{"formula": "Zn substituting for Al at the Σ3 (112)[1-10] symmetric tilt grain boundary in CsCl-type NiAl", "case": "substituting for Al 3.6 Å from the boundary plane, one solute atom per 0.80 nm²", "xc": "r²SCAN", "remark": "not checked against measurements", "solute segregation energy, referenced to a substitutional site in bulk NiAl (negative values favour segregation) [eV]": 0.01}